First-principles data

We ran r²SCAN on PaFe (space group Cmcm) and found that its formation energy per atom is -0.01 eV/atom.

When SrSbSe2F (space group P4/nmm) is calculated with rev-vdW-DF2, the formation energy per atom is -1.78 eV/atom.

When Na2Al2As2O (space group P-6m2) is calculated with r²SCAN, the formation energy per atom is -1.23 eV/atom.

When PbO (litharge, P4/nmm) is measured, the formation enthalpy is -219 kJ/mol (298 K). We ran HSE06+D3 on PbO (space group R3m) and found that its formation energy per atom is -0.84 eV/atom.